DFT results

* SrSF (C2/m): HSEsol+SOC bulk modulus K 52 GPa
* Mg2PtO4 (Cmmm): SevenNet-l3i5 (machine-learned potential) bulk modulus K 109 GPa
* 4H-SiC, initial structure: P63mc: PET-OMAD-S (machine-learned potential) bulk modulus K 213 GPa; vs lab value: bulk modulus = 220 GPa (4H, 300 K, adiabatic, from measured elastic constants)
* Cs2CaBrClI2 (Immm): PET-OMat-S (machine-learned potential) bulk modulus K 13 GPa
* Hf3C2N (I4/mmm): r²SCAN bulk modulus K 267 GPa
* BiAlF6 (R-3): PET-MAD-S 1.6 (machine-learned potential) (remark: doubtful: it relaxed to a cell whose proportions differ from the given one's by over 8%) bulk modulus K 21 GPa
* Y3LiNiCuAl3 (P-6): PBEsol bulk modulus K 74 GPa
* ordered Ta0.5Nb1.5CAs (P3m1): PBEsol bulk modulus K 226 GPa
* W3Ga (Pm-3n): r²SCAN bulk modulus K 275 GPa
* MgTlInCl4 (Cm): PET-OMat-S (machine-learned potential) bulk modulus K 9 GPa
* SrLa2InN (P4/mmm): PET-OMat-S (machine-learned potential) bulk modulus K 53 GPa
* Sc2HfAu (P4/mmm): PBEsol bulk modulus K 91 GPa